Calculated properties

Calculations on a neutral Sn vacancy in TiNbSn4 (space group I4/mcm) (24-atom cell) with DFT (PBEsol) yield a DOS near EF (about ±0.4 eV) of 0.701 states/eV per atom.

Calculations on a substitutional As impurity at the Cr site (AsCr) in Cr3 Si1 (space group Pm-3n) (substitution level 1/24) with DFT (PBEsol) yield a DOS near EF (about ±0.4 eV) of 0.723 states/eV per atom.

With AM05, we obtain for a neutral B interstitial in Sc2HfIr9 (space group P4/mmm) (24-atom cell) a DOS near EF (about ±0.4 eV) of 0.757 states/eV per atom.

With r2SCAN+SOC, we obtain for a substitutional Ga impurity at the Si site (GaSi) (5-fold site) in Ni1 Pt4 Si3 Sr2 (space group P-4m2) (substitution level 1/12) a DOS near EF (about ±0.4 eV) of 0.632 states/eV per atom.

Calculations on a substitutional Zn impurity at the Al site (ZnAl) (site 5 of 5) in Al5 Co1 Cu3 Ni1 (space group P4mm) (substitution level 1/20) with r2SCAN meta-GGA yield a DOS near EF (about ±0.4 eV) of 0.212 states/eV per atom, a spin polarisation in the vicinity of the Fermi level of 8.04 %, a total spin moment ms of the cell of 2.406 μ_B and a maximum atom-resolved spin moment of 0.829 μ_B.

With r2SCAN+rVV10, we obtain for a neutral Ta self-interstitial (Ta_i) in Mo3 S7 Ta1 Te1 (space group P3m1) (supercell size: 36 atoms) a DOS near EF (about ±0.4 eV) of 0.222 states/eV per atom.

With HISS, we obtain for a neutral vacant Zr site (VZr) in O1 Sc3 Zr1 (space group Pm-3m) (supercell size: 40 atoms) a DOS near EF (about ±0.4 eV) of 0.965 states/eV per atom.

Calculations on Hf3 N8 Ti1 Zr4 (space group R-3m) with HSE06 hybrid DFT yield a DOS near EF (about ±0.4 eV) of 0.279 states/eV per atom.

With BLYP, we obtain for Bi substituting for Si in FeAl3Si2 (space group Pbcn) (1 in 8) a DOS near EF (about ±0.4 eV) of 0.240 states/eV per atom.

With DFT-LDA, we obtain for Al1 C3 Zr4 (space group P63/mmc) a DOS near EF (about ±0.4 eV) of 0.271 states/eV per atom.

With optB88-vdW, we obtain for the neutral F interstitial (F_i) in Te8 Ti1 Zr3 (space group C2/m) (supercell size: 24 atoms) a DOS near EF (about ±0.4 eV) of 0.337 states/eV per atom.

Calculations on a neutral Nb vacancy (next to 6 N) in Ta2Nb4CN5 (space group C2/m) (36-atom cell) with HSE06 hybrid DFT yield a DOS near EF (about ±0.4 eV) of 0.211 states/eV per atom.

With HSE06+D3(BJ), we obtain for a substitutional Ta impurity at the In site (TaIn) (6-fold site) in In3 Se4 (space group R-3m) (Ta doping level: 16.7%) a DOS near EF (about ±0.4 eV) of 0.347 states/eV per atom.

With HSE06 hybrid DFT, we obtain for a substitutional Ga impurity at the Si site (GaSi) (4-fold site) in Cu1 Pd4 Si3 Sr2 (space group P-4m2) (substitution level 1/12) a DOS near EF (about ±0.4 eV) of 0.411 states/eV per atom.

Calculations on a substitutional As impurity at the Ge site (AsGe) (site 3 of 10) in Ge5 Sn2 (space group Cm) (substitution level 1/30) with DFT (PBEsol) yield a DOS near EF (about ±0.4 eV) of 0.142 states/eV per atom.

With r2SCAN meta-GGA, we obtain for a neutral Pd self-interstitial (Pd_i) in Au10 Ca1 Pd2 (space group P-1) (supercell size: 26 atoms) a DOS near EF (about ±0.4 eV) of 0.323 states/eV per atom.

Calculations on a substitutional Lu impurity at the Sc site (LuSc) in La1 Sc2 Zn1 (space group P4/mmm) (substitution level 1/16) with r2SCAN+SOC yield a DOS near EF (about ±0.4 eV) of 1.126 states/eV per atom.

With r2SCAN meta-GGA, we obtain for a substitutional Si impurity at the C site (SiC) (next to 3 Ta and 3 Ti) in Al2 C4 Ta5 Ti1 (space group P-3m1) (Si doping level: 6.25%) a DOS near EF (about ±0.4 eV) of 0.243 states/eV per atom.

With BEEF-vdW, we obtain for Ag2 Cu1 O1 (space group C2/m) a DOS near EF (about ±0.4 eV) of 0.339 states/eV per atom and an enthalpy of mixing ΔH_mix from the P-31m end members Ag3O and Cu3O of 8.286 meV/atom.

Calculations on a substitutional Nb impurity at the Zr site (NbZr) in C1 In1 Zr3 (space group Pm-3m) (Nb doping level: 4.17%) with TM yield a DOS near EF (about ±0.4 eV) of 0.555 states/eV per atom.

With DFT (PBEsol), we obtain for a substitutional Zn impurity at the Nb site (ZnNb) in WC-type NbN (Zn doping level: 25%) a DOS near EF (about ±0.4 eV) of 0.439 states/eV per atom.

With HSE12s, we obtain for neutral antisite Ni on the B sublattice (NiB) in B1 Ga1 La1 Ni3 (space group P-31m) (supercell size: 36 atoms) a DOS near EF (about ±0.4 eV) of 0.466 states/eV per atom.

With SG4, we obtain for In3 La3 Ni1 Pt2 (space group P31m) a DOS near EF (about ±0.4 eV) of 0.681 states/eV per atom.

Calculations on Co1 Fe5 Mn1 Ni1 (space group Immm) with r2SCAN+rVV10 yield a DOS near EF (about ±0.4 eV) of 0.673 states/eV per atom, a spin polarisation in the vicinity of the Fermi level of -47.53 % and a maximum atom-resolved spin moment of 2.982 μ_B.